Computed values

## beryllium zinc selenide BeZn₃Se₄ (R3m), (11-20) slab, 3.9 Å film
HSE results
average nearest-neighbor distance: 2.291 Å
extent of the slab's atomic coordinates along the surface normal: 2.469 Å
shortest nearest-neighbor distance: 2.133 Å

## Mg3Y3IrPt2 (P-62m)
r2SCAN+D3(BJ) results
DOS near E_F (about ±0.2 eV): 0.613 states/eV per atom

## WAg intermetallic (Cmme)
r²SCAN results
lattice parameter along the a axis: 3.154 Å
unit-cell edge length b: 4.472 Å
unit-cell edge length c: 9.372 Å
calculated density: 14.66 g cm⁻³
average nearest-neighbor distance: 2.713 Å
shortest nearest-neighbor distance: 2.690 Å

## Bi₃As₅Se₁₂ (Pm)
LDA results
electron effective mass m*: 0.27 mₑ

## HfTi3Pt6Ni6 (Fmm2)
r²SCAN results
average bond length from Hf to its 12 closest atoms: 2.708 Å

## hafnium zirconium tantalum nitride HfZr₂TaN₄ (P3m1), neutral vacant zirconium site (Va_Zr) (site 1 of 2), 32-atom cell, from the pure elements
MACE-MPA-0 (machine-learned potential) results
ΔE_f: 3.15 eV

## Lu₂Au₂Sn intermetallic (P4₂/mnm), (100) slab, 11.6 Å film
HISS results
work function φ: 3.72 eV

## ZrNiCuAl intermetallic (F-43m)
r2SCAN+rVV10 results
ΔH_f: -0.52 eV atom⁻¹

## Si (Ia-3), Be substituting for Si, 1 in 64
LDA results
remark: doubtful: it includes the strain energy of another functional's geometry
ΔE_sub: 1.03 eV

## HfZr₂S₃Se₃ (R3), 2D slab, 3 layers
HISS+SOC results
calculated band-gap energy: 1.54 eV

## RhPt₃ intermetallic (R-3m), (11-20) slab, 4.1 Å film
r²SCAN results
average nearest-neighbor distance: 2.607 Å
extent of the slab's atomic coordinates along the surface normal: 2.618 Å
shortest nearest-neighbor distance: 2.421 Å

## CrCoPt₂ intermetallic (P4/mmm)
r²SCAN results
DOS near E_F (about ±0.4 eV): 0.794 states/eV per atom
spin polarization near the Fermi level: 21.66 %
largest local spin magnetic moment μ_spin: 3.129 μ_B

## TiNi₂Sn intermetallic (Fm-3m), (110) slab, 6.4 Å film
N12 results
remark: doubtful: it includes the strain energy of another functional's geometry
surface energy per unit area: 1.79 J/m²

## CoCu₄ intermetallic (R-3m)
r²SCAN results
DOS near E_F (about ±0.2 eV): 0.420 states/eV per atom
spin polarization near the Fermi level: -33.48 %
largest local spin magnetic moment μ_spin: 1.933 μ_B

## Y3GeTe2 (P-3m1), (10-10) surface, 11.0 Å film
HSE results
calculated band-gap energy: 0.00 eV

## hafnium tantalum niobium oxide Hf₂TaNbO₈ (Cmm2), neutral vacant oxygen site (Va_O) (site 3 of 4), 24-atom cell, from the pure elements
GGA-PBEsol results
ΔE_f: 6.13 eV

## NiAu₂Zn₂ intermetallic (C2/m)
SevenNet-l3i5 (machine-learned potential) results
remark: without LO-TO splitting
highest optical phonon frequency at Γ: 193 cm⁻¹

## ZrSnS2Te2 (Pm), sheet, 5 layers
r2SCAN+D3(BJ) results
DOS near E_F (about ±0.2 eV): 0.248 states/eV per atom

## IrSn intermetallic (P-3m1), zinc-for-tin substitution (Zn_Sn), 1 in 18
GGA-PBEsol results
DOS near E_F (about ±0.4 eV): 0.488 states/eV per atom

## Cu₂MnGeS₄ (Pmn2₁), neutral vacant germanium site (Va_Ge), 32-atom cell
vdW-DF results
total spin moment m_s of the cell: 16 μ_B
largest local spin magnetic moment μ_spin: 4.067 μ_B

## Si₇C₃Ge₄ (Cm)
r²SCAN results
DOS near E_F (about ±0.4 eV): 0.073 states/eV per atom

## Be₂Hf intermetallic (P6/mmm), (11-20) slab, 7.5 Å film
MS0 results
work function φ: 4.35 eV

## iron sulfide Fe₂S₃ (R-3c)
r²SCAN results
ΔH_f: -0.37 eV atom⁻¹

## calcium gold nitride Ca₂AuN (Cmcm)
PET-OMat-S (machine-learned potential) results
ΔH_f: -0.84 eV atom⁻¹